{"formula": "reaction of adsorbed N,N'-dimethylacetamidinate with adsorbed CH3OH to give adsorbed N,N'-dimethylacetamidine and adsorbed CH3O on Ru(10-15)", "case": "HMe-amd: N,N'-dimethylacetamidine, Me-amd: N,N'-dimethylacetamidinate", "xc": "harmonic transition-state theory on rev-vdW-DF2", "remark": "this method missed its lab check on barriers; no saddle, as the path falls straight to the products", "common logarithm of the rate constant of the forward reaction in s⁻¹ per site, at 200 °C and unit coverages": 8.8, "common logarithm of the rate constant of the forward reaction in s⁻¹ per site, at 300 °C and unit coverages": 9.3, "common logarithm of the rate constant of the forward reaction in s⁻¹ per site, at 400 °C and unit coverages": 9.7, "log10 of the reverse reaction rate per site in s⁻¹ at unit coverages and 300 °C": 7.4}
{"formula": "cyclo[C(CHC)CHCHCHCH]* → cyclo[C(CC)CHCHCHCH]* + H* on Mo(110)", "xc": "harmonic transition-state theory on r²SCAN+rVV10//rev-vdW-DF2", "remark": "the same calculation in rev-vdW-DF2 missed its lab check on barriers", "log10(k_1/s⁻¹), forward step, T = 200 °C": 6.1, "log10(k_1/s⁻¹), forward step, T = 300 °C": 7.3, "log10(k_1/s⁻¹), forward step, T = 400 °C": 8.2, "log10 of the reverse reaction rate per site in s⁻¹ at unit coverages and 300 °C": 3.9}